According to HSE06, an intact Si–O bond near the interface between Si4O5N2 and Si(001) (1.4 Å into the amorphous Si4O5N2 from interface 1, total charge 0, reaction: among the atoms of Si-O + H2, a step that breaks H-H and forms Si-H and O-H) (remark: one path at one site in one model; the products have a lower arrangement; not checked against measurements) has a ΔEFS vs. neutral site + H2(g) of 1.55 eV. At the r2SCAN level, an O atom (bonded to 1 Ga and 3 Zn at 1.87 to 2.11 Å) in amorphous oxide with a metal composition of In:Ga:Zn = 1:3:6 (pristine structure from quench run 7) (remark: such values missed their lab check; a learned potential made the glass) shows a C_Q (e²qQ/h) of ¹⁷O of 2.70 MHz and an EFG asymmetry parameter η of 0.75. According to r2SCAN, an In atom (bonded to 7 O; to 6 O without the defect; 3.93 Å from the defect) at an O vacancy (charge +2; the missing O was bonded to 3 In; nearest metals In at 2.3 Å, In at 2.3 Å, In at 2.6 Å, In at 3.0 Å and In at 3.5 Å) in amorphous In2O3 (remark: not checked against measurements; a learned potential made the glass; includes a lasting rearrangement of the glass; without the cell's charged background, about 0.2 eV higher per unit of positive charge; with the core hole its sign may differ) has an initial-state In 1s core-level binding energy shift relative to the In average in the defect-free film of 0.33 eV and an initial-state ΔBE(In 1s) vs. the same atom without the defect of 0.01 eV. According to RPBE//rev-vdW-DF2, Ir(acac)(CO)2 adsorbed on Ir(211) precovered with 6.6 CH3 per nm² (1.82 nm² cell, acac: acetylacetonate) (remark: the same calculation in rev-vdW-DF2 missed its lab check on clean surfaces) has a ΔE_ads (negative for stable adsorption) of 2.44 eV and an adsorption energy penalty vs. the clean surface (positive = weaker binding) of 4.41 eV.